DFT results

amorphous mixed oxide of indium, gallium and zinc in the atomic proportions 1:3:6, 21 Ga atoms, defect-free, melt-quenched sample 6 by DFT-r2SCAN (remark: not checked against measurements; a learned potential made the glass) -> standard deviation over atoms of the initial-state Ga 1s shift 0.31 eV, lowest initial-state Ga 1s binding-energy shift (relative to their mean) -0.60 eV, highest initial-state Ga 1s binding-energy shift (relative to their mean) 0.51 eV